Q: What does r²SCAN give for the (010) surface of Ag₂CdZn₃Ga₂S₈ (space group P1, no. 1) (outermost layer S, subsurface Ag, from the bulk band edges)?
A: The VBM depth below vacuum is 6.26 eV.